First-principles data

At the HSE06 level, a (110) slab of GaRu4Ti5 (P4/mmm) (6.5 Å thick layer) shows a calculated energy band gap of 0.00 eV.

At the r2SCAN level, Co4Pt6Ni2Cu3Au (P1) shows a calculated energy band gap of 0.00 eV.

At the r2SCAN level, In5AlP6 (Pm) shows a calculated energy band gap of 1.38 eV.

At the r2SCAN level, the (110) surface of TaIr4Al5 (P4/mmm) (8.3 Å film) shows a calculated energy band gap of 0.00 eV.

According to HSE06, a (001) slab of InLaSc (P4/nmm) (7.8 Å thick layer) has a calculated energy band gap of 0.00 eV.

According to PBEsol, Ca6FNSiSn (F-43m) (remark: doubtful: the gap is so narrow that the bands may be crossed or inverted) has a calculated energy band gap of 0.10 eV.

At the HSE12 level, a (101) slab of AlGaSe4Sr (P4/nbm) (12.0 Å thick layer) shows a calculated energy band gap of 3.17 eV.

At the optB88-vdW level, a (110) slab of CsCl-type AlOs (8.5 Å thick layer) shows a calculated energy band gap of 0.00 eV. As measured, bulk AlOs (Pm-3m) has a band gap of 0 eV (a metal, no gap).

According to vdW-DF-cx, a (100) slab of Au4Cu (I4/m) (6.4 Å thick layer) has a calculated energy band gap of 0.00 eV.

At the LDA level, a (110) slab of Ag2Au3In2 (C2/m) (7.6 Å thick layer) shows a calculated energy band gap of 0.00 eV.

According to HSE06, a (0001) surface slab of EuHg3 (approximately 8 Å thick) (remark: not the ground state) has a calculated energy band gap of 0.00 eV.

According to PBEsol, a (110) slab of inverse Heusler CoFe2Ge (8.0 Å thick layer) has a calculated energy band gap of 0.00 eV.

At the AM05 level, HfZrTi2As2 (Cmcm) shows a calculated energy band gap of 0.00 eV.

According to HSE06, a (100) slab of Ag2InMg2 (P4/mbm) (7.5 Å thick layer) has a calculated energy band gap of 0.00 eV.

According to HISS, a (100) slab of CdPb4Te5 (C2/m) (11.6 Å thick layer) has a calculated energy band gap of 0.95 eV.

At the HSE03 level, MoNb2Zr (P4/mmm) shows a calculated energy band gap of 0.00 eV.

According to TM, a 2D sheet of Te4VZr (P2/m) (1 layer thick) has a calculated energy band gap of 0.00 eV.

According to HISS, CaGa6Pd4 (P-6m2) has a calculated energy band gap of 0.00 eV.

At the r2SCAN level, NbSbTi (P4/nmm) shows a calculated energy band gap of 0.00 eV.

According to HSE06, a (001) slab of MgS2 (Pa-3) (6.1 Å thick layer) has a calculated energy band gap of 3.52 eV.

According to rVV10, a 2D sheet of CrNbS5 (P21/m) (2L) has a calculated energy band gap of 0.00 eV.

At the PBEsol level, Mg2PdY (Cmcm) shows a calculated energy band gap of 0.00 eV.

According to vdW-DF2, a (010) slab of ordered Cd0.8Hg0.2S0.6Se0.4 (R3m) (8.4 Å thick layer) has a calculated energy band gap of 1.42 eV.

At the HISS+SOC level, Fe2P-type GePt2 (P-62m) shows a calculated energy band gap of 0.00 eV.